Computed values

Compound & System & Theory & Remark & Energy relative to the average O site (charge +1) [eV] \\
\hline
interstitial H in a non-crystalline In-Sn-Zn mixed oxide (In:Sn:Zn = 1:1:1 by moles of metal) & averaged over O sites with 2 In + 2 Zn neighbours & r²SCAN & a learned potential made the glass; not checked against measurements & -0.12 \\